According to HSE06-D3(BJ)//r²SCAN+rVV10, the etch step (*Si)SiCl3 → *SiCl + SiCl2(g) (SiCl2 leaving; once the site has reacted with 2 Cl2) on chlorine-passivated Si₀.₅Ge₀.₅(100)-2×1 surface with a single Cl bonded to every dimer atom (the Si whose bonds of 2.06 Å and 2.46 Å are severed, initially bonded to Cl (2.05, 2.05, 2.06 Å) and Si (2.46 Å), simulation cell of 1.22 nm²) (remark: r2SCAN+rVV10 missed its lab check on desorption; includes the strain of a crowded layer; may include the relief of strain in an etched pit; one random arrangement of the alloy) has a rxn energy (to sep. products) of 1.18 eV and a desorption energy of the gas-phase product of 0.49 eV.
At the GGA-PBEsol level, the band of the O-H stretch of hydrogen-bonded OH bonded to Hf and Si (one mode per cell) at the reacting site before the step O-HfCl3* + H2 → O-HfHCl2* + HCl (earlier: HfCl4 binds at O-H and loses Cl as HCl) on α-cristobalite SiO₂(101) surface with 4.9 single silanol groups per nm² (1.6 nm² per periodic cell) (remark: not checked against measurements; rough, from few k-points) shows an IR intensity per cell summed over both in-plane directions of 840 km/mol.
According to HSE, Be on Ga's site next to Ti on Ga's site in β-Ga2O3 (space group C2/m) (in its lowest form at each charge) (remark: its two charges lie on unlike sites or axes; not checked against measurements) has a transition level ε(1+/0) measured from the VBM of 0.67 eV, a pressure dependence of the (+1/0) level above EV, d(ET − EV)/dP of -7 meV/GPa and a rate of change with pressure of EC − ET for the (+1/0) level of 53 meV/GPa.
At the optB88-vdW//rev-vdW-DF2 level, SiH4 adsorbed on Si-terminated CoSi2(111) precovered with 9.9 Cl per nm² (1.12 nm² cell) (remark: the same calculation in rev-vdW-DF2 missed its lab check on clean surfaces; the surface itself rearranges; the layer has a lower arrangement that the search missed; may include a further rebuilding of the surface) shows an adsorption energy, with more negative values meaning stronger binding of -0.25 eV and a change in E_ads with respect to the pristine surface (positive = less strongly bound) of 0.01 eV.
At the PBEsol on r²SCAN geometries level, a Mo atom occupying a Ni lattice site in trinickel silicide (Ni₃Si) (space group Pm3̄m, No. 221) (chemical-potential range limited by precipitation of the pure elements or by vacancies forming spontaneously, without other compounds as competing phases) (remark: not checked against measurements) shows a solution energy of Mo under Ni-rich conditions, relative to bulk Mo of 1.71 eV and a solution energy of Mo under Si-rich conditions, relative to bulk Mo of 1.01 eV.
At the harmonic transition-state theory on r²SCAN+rVV10//rev-vdW-DF2 level, the reaction Hf(HN(CH3)2)(N(CH3)2)(NH2)(Cp)* → Hf(N(CH3)2)(NH2)(Cp)* + HN(CH3)2* on Hf/N-terminated HfN(100) (remark: the same calculation in rev-vdW-DF2 missed its lab check on barriers; the barrier may be far too high, as the path may not begin at the reactant's lowest pose; no saddle, as the path falls straight to the products) shows a log10 of the forward rate coefficient in s⁻¹ at 200 °C of 5.0, a log10 of the forward rate coefficient in s⁻¹ at 300 °C of 6.5, a log10 of the forward rate coefficient in s⁻¹ at 400 °C of 7.5 and a log10(k_rev/s⁻¹) at 300 °C, per site at unit coverages of 2.0.
According to optB88-vdW//rev-vdW-DF2, *SiCl₂CH₃ decomposition to *CH₃ + *SiCl₂ over the Ni/Si-terminated (010) facet of NiSi (lattice constants b < a < c) (remark: not checked against measurements) has a reaction energy E_rxn, non-interacting separate adsorbates of -0.44 eV.
At the HSE level, a Tc atom occupying a Zn lattice site in wurtzite zinc oxide (space group P6₃mc, No. 186) (charge +3, spin 1, about C3v symmetry, nucleus: O with 4 Zn at 1.90 to 2.00 Å, 4.36 Å from the atom with the most spin, mean of 6 alike) shows an a_iso(¹⁷O) of -0.80 MHz, an A_dip(¹⁷O) (A∥ = A_iso + 2A_dip) of -0.35 MHz, an eQV_zz/h at the ¹⁷O nucleus of -0.83 MHz, a nuclear quadrupole coupling asymmetry η of 0.21, an atomic spin population (Voronoi partitioning) of 0.003 electrons and a p contribution to the site's PAW-sphere spin magnetisation of 0.002 electrons.
According to r²SCAN, a Ga atom (bonded to 4 O; 2.59 Å from the defect) at interstitial H (charge +1; as a hydroxyl; nearest metals Zn at 2.4 Å, Zn at 2.4 Å, Zn at 2.5 Å, Ga at 2.6 Å and Zn at 2.6 Å) in amorphous In-Ga-Zn oxide (In:Ga:Zn = 1:3:6) (remark: not checked against measurements; a learned potential made the glass; without the cell's charged background, about 0.2 eV higher per unit of positive charge; with the core hole its sign may differ) has a Ga 1s binding energy shift without final-state effects, relative to the Ga average in the defect-free film of -0.03 eV and an initial-state ΔBE(Ga 1s) vs. the same atom without the defect of -0.11 eV.
According to HSE, N on C's site next to Sn on C's site in C (space group Fd-3m) (charge 0, spin 1/2, about Cs symmetry, nucleus: C with 4 C at 1.49 to 1.56 Å, 1.49 Å from the atom with the most spin, mean of 2 alike) has a ¹³C hyperfine A-tensor eigenvalue closest to zero of -23.2 MHz, an A(¹³C) principal value (second largest in magnitude) of -26.2 MHz, a largest-magnitude principal value of the ¹³C hyperfine tensor of -27.2 MHz and a core-polarization correction to the ¹³C Fermi-contact hyperfine coupling of 2.86 MHz.
According to PBE0-D3(BJ) on r²SCAN+rVV10 geometries, the reaction Ca-O + HF → Ca-F + H-O of one molecule with one Ca-O bond in amorphous CaMgSi2O6 (at one 2.31 Å bond picked for a low transition state, with the attacked Ca bonded to 6 O, and the leaving O to 1 Si and 2 Ca at angles of 108° and 132° to the bond) (remark: a learned potential made the glass; the molecule falls apart with no barrier; the attacked bond doesn't fully break) has a theoretical supercell band gap at Γ in the product state of 6.41 eV.
At the r²SCAN level, an In atom (bonded to 4 O and 1 H; to 5 O without the defect; 2.21 Å from the defect) at an O vacancy holding two H (charge +2; as one H on metal and a hydroxyl; the missing O was bonded to 1 In, 1 Ga and 2 Zn; nearest metals Zn at 2.0 Å, Zn at 2.0 Å, In at 2.2 Å, Ga at 2.4 Å and Zn at 3.4 Å) in amorphous 1:1:2 indium-gallium-zinc oxide (remark: such values missed their lab check, which had only other elements; a learned potential made the glass) shows a ¹¹⁵In NQCC (C_Q) of 233 MHz and an asymmetry parameter of the nuclear quadrupole interaction of 0.18.
At the RPBE//rev-vdW-DF2 level, AlH₂(CH₃) on the θ-CuAl₂(101) surface terminated by Al and Cu (remark: the same calculation in rev-vdW-DF2 missed its lab check) shows an adsorption energy, with more negative values meaning stronger binding of -1.15 eV and a formation energy, ΔE_form, using solid Al, CH₄ gas and H₂ gas as references of 0.40 eV.
At the HSE level, a Si vacancy near the interface of SiO₂ on the (112̄0) face of 4H-SiC (0.7 Å into 4H-SiC from interface 1, site bonded to 3 C + 1 O) (remark: one site in one model; not converged with the cell's size; this method missed its lab check) shows an effective correlation energy U_eff at charge state -3 of 1.19 eV.
According to HSE, tin substituting for gallium near the interface of amorphous HfO₂ on amorphous InGa₃Zn₂O₈ (0.4 Å deep in the a-InGa₃Zn₂O₈ layer measured from interface 2, bonded to 4 O) (remark: one site in one model) has a total spin magnetic moment (q = -1) of 0.00 Bohr magnetons, a shortest bond length of the Sn atom, to O, charge state -1 of 2.150 Å and an atomic charge of Sn in the intrinsic atomic orbital basis, charge state -1 of 1.04 e.
According to r²SCAN, Ge-substituted ZnO (P63mc, Zn-site dopant fraction 2.78%, dopant concentration 1.2×10²¹ cm⁻³) (periodic doping, neutral charge state, lattice vectors held at pristine r2SCAN values, 3m symmetry at the dopant, SOC off) (remark: not checked against measurements; another form is close in energy, and other methods may prefer it) has an electron Fermi energy (EF − Ec) with the donors replaced by host atoms and their electrons compensated by jellium of 1.691 eV.
According to r²SCAN, Sn_W in a-W₃₆Si₁₄N₅₀ (mean across local environments, one per site) (remark: not checked against measurements; a learned potential made the glass; the glass settled further at some sites; sites were chosen for an easy hop of the host's atom) has a vacancy-mediated migration barrier into an adjacent W vacancy of 1.08 eV.
According to r²SCAN + T-matrix and Boltzmann transport, Li on C's site in 4H-SiC (space group P63mc) (4H polytype, quasi-cubic (k) C site, charge +1, Li relaxed off the site, like an interstitial beside a vacancy, no free-carrier scattering, averaged over directions) (remark: this method missed its lab check on dopants that give free carriers; the defect's scattering is probably a little low) has a lattice thermal conductivity at 300 K for a defect concentration of 1 × 10¹⁷ cm⁻³ of 426 W/mK, a lattice thermal conductivity κL (300 K, 1e18 defects/cm³) of 405 W/mK, a κL at 300 K with 1 × 10¹⁹ defects/cm³ of 301 W/mK and a lattice thermal conductivity κL (300 K, 1e20 defects/cm³) of 141 W/mK.
At the HSE level, an Al atom occupying a Ge lattice site in alpha-quartz germanium dioxide (space group P3₁21, No. 152) (spin state with total moment 2 μB for defect charge +1 and 1 μB for defect charge 0, metastable form of the defect at charge +1) (remark: such energies were too low in their lab check) shows a vertical emission energy for radiative capture of an electron by the defect in charge state +1 of 3.99 eV and a vertical hole photoionization energy of the defect in charge state +1 of 1.60 eV.
At the optB88-vdW//rev-vdW-DF2 level, the reaction Ir(CH2CHCHCH2)(Cp)* → Ir(CH2CHCHCH2)* + (Cp)* on Ir(211) precovered with 7.7 NH per nm² (slab cell with a surface area of 1.82 nm²) (remark: the same calculation in rev-vdW-DF2 missed its lab check on clean surfaces' barriers) shows a forward activation barrier from the adsorbed reactant of 1.39 eV.
According to GGA-PBEsol, the close-packed steps (A and B in turn) on the (0001) surface of Ru (space group P63/mmc) (unreconstructed, one layer high, from the vicinal (0 1 -1 12) surface with terraces 14.0 Å wide, with two sorts of step in turn, for the Ru atom with 11 neighbours within 3.15 Å) has a z − z_bulk (z along the outward normal of the vicinal surface) of 0.03 Å, a mean bond strain with respect to the bulk crystal of -0.2 % and a centre of the occupied d band (εd − EF) of -3.10 eV.
According to HSE06-D3(BJ)//r²SCAN+rVV10, the etch step (*Sb)2GaF → the surface without it + GaF(g) (GaF leaving; once the site has reacted with 1 HF) on clean GaSb(110) (1.58 nm² slab cell) (remark: not checked against measurements; it's only for a move to another site) has a reaction energy excluding product desorption of 0.58 eV.
At the r²SCAN level, fcc Au Σ7 (321)[1̄11] symmetric tilt GB with Pb substituted for Au (one Pb atom per 0.32 nm² of GB area, tension normal to the GB at 0 K, lateral lattice parameters fixed, 44-site bicrystal, minimum width 5.1 Å, GB spacing 12 Å) (remark: a rearranged structure's, as its atoms slid first) shows a mean lateral stress at the highest normal stress, tension positive of 6.2 GPa and a shear stress τ on the boundary plane at maximum σn of 0.0 GPa.
At the HSE06 on r²SCAN geometries level, interstitial Rh in amorphous Al₃O₃N (average of the lowest-energy sites of the cells) (remark: not checked against measurements; a learned potential made the glass) shows a transition level ε(3+/2+) measured from the VBM of 0.81 eV, a transition level ε(2+/1+) measured from the VBM of 1.55 eV, a transition level ε(1+/0) measured from the VBM of 2.91 eV and a transition level ε(0/1-) measured from the VBM of 3.25 eV.